{"compound": "intermetallic RhCuAl4", "space_group": "I422", "method": "PBE", "remark": "doubtful", "mean density of states in a window of roughly ±0.2 eV centred on EF [states/eV per atom]": 0.390}
{"compound": "intermetallic Cu3Ga", "space_group": "P63/mmc", "method": "r²SCAN", "mean density of states in a window of roughly ±0.2 eV centred on EF [states/eV per atom]": 0.283}
{"compound": "TiMo", "space_group": "Cmmm", "system": "(100) surface, 9.5 Å film", "method": "PBE", "mean density of states in a window of roughly ±0.2 eV centred on EF [states/eV per atom]": 1.339}
{"compound": "PdNi4", "space_group": "C2/m", "method": "LDA", "mean density of states in a window of roughly ±0.2 eV centred on EF [states/eV per atom]": 1.747, "spin polarisation near the Fermi level [%]": -80.49, "maximum local spin moment [μ_B]": 0.666}
{"compound": "TiIrO4 (titanium iridium oxide)", "system": "(100)-oriented film, thickness ≈ 10 Å, indexed as {110} in the underlying tetragonal cell, Se substituted for the outermost O", "method": "r²SCAN", "mean density of states in a window of roughly ±0.2 eV centred on EF [states/eV per atom]": 0.526}
{"compound": "GeSSe", "space_group": "P2/m", "system": "2D sheet, number of layers: 4", "method": "PBEsol", "mean density of states in a window of roughly ±0.2 eV centred on EF [states/eV per atom]": 0.149}
{"compound": "intermetallic CoPd2Ni", "space_group": "Pmm2", "system": "(110) facet, film thickness 8.5 Å", "method": "PBEsol", "mean density of states in a window of roughly ±0.2 eV centred on EF [states/eV per atom]": 1.210, "spin polarisation near the Fermi level [%]": -72.52, "maximum local spin moment [μ_B]": 1.996}
{"compound": "NbSe2 (niobium selenide)", "space_group": "P63/mmc", "system": "2D sheet, number of layers: 2", "method": "vdW-DF-C09", "mean density of states in a window of roughly ±0.2 eV centred on EF [states/eV per atom]": 0.910}
{"compound": "SrPd2As2", "space_group": "P4/nmm", "system": "(100) surface, 6.7 Å film", "method": "WC", "mean density of states in a window of roughly ±0.2 eV centred on EF [states/eV per atom]": 0.749}
{"compound": "WC-type NbN", "system": "(11-20) facet, film thickness 4.4 Å", "method": "rVV10", "mean density of states in a window of roughly ±0.2 eV centred on EF [states/eV per atom]": 0.974}
{"compound": "SbTiO3", "space_group": "R3m", "system": "(11-20) facet, film thickness 8.5 Å", "method": "LDA", "mean density of states in a window of roughly ±0.2 eV centred on EF [states/eV per atom]": 0.746, "spin polarisation near the Fermi level [%]": 31.36, "maximum local spin moment [μ_B]": 0.361}
{"compound": "rock-salt YS", "system": "(001) facet, film thickness 16.6 Å", "method": "r2SCAN+rVV10", "mean density of states in a window of roughly ±0.2 eV centred on EF [states/eV per atom]": 0.389}